Q: What does MACE-MPA-0 (machine-learned potential) give for IrNiGeSi (Pmm2)?
A: The bulk modulus B is 147 GPa.

Task: estimate the PET-OMAD-S (machine-learned potential) result for YSc2AlN4 (P2/m).
Answer: bulk modulus B 192 GPa

Q: What does PET-OMat-S (machine-learned potential) give for CoZn (P63/mmc)?
A: The bulk modulus B is 138 GPa.

Q: What does SevenNet-0+D3(BJ) (machine-learned potential) give for Ga3AlAs2Sb2 (P3m1)?
A: The bulk modulus B is 55 GPa.

Task: estimate the PET-OMat-S (machine-learned potential) result for CuNi<sub>2</sub>Co<sub>3</sub> (P-3m1, trigonal).
Answer: bulk modulus B 176 GPa

Task: estimate the r²SCAN result for ordered Ba<sub>0.5</sub>Sr<sub>0.5</sub>HfO<sub>3</sub> (Cmmm, orthorhombic).
Answer: bulk modulus B 165 GPa

Q: What does SevenNet-0 (machine-learned potential) give for Ti3CN2 (P-3m1)?
A: The bulk modulus B is 293 GPa.

Q: What does GGA-PBEsol give for ordered Ge<sub>1.5</sub>Si<sub>1.5</sub>N<sub>4</sub> (P31c, trigonal)?
A: The bulk modulus B is 201 GPa.

Task: estimate the EAM (force field) result for Au<sub>3</sub>Co (Pm-3m, cubic) (remark: not the ground state).
Answer: bulk modulus B 180 GPa

Q: What does GGA-PBE give for In<sub>3</sub>ScO<sub>6</sub> (R3, rhombohedral)?
A: The bulk modulus B is 156 GPa.

Task: estimate the PET-OMAD-S (machine-learned potential) result for AlGa7P2As6 (Cm).
Answer: bulk modulus B 67 GPa

Task: estimate the PBE+D3(BJ) result for Sb4Se3S3 (P2/m).
Answer: bulk modulus B 39 GPa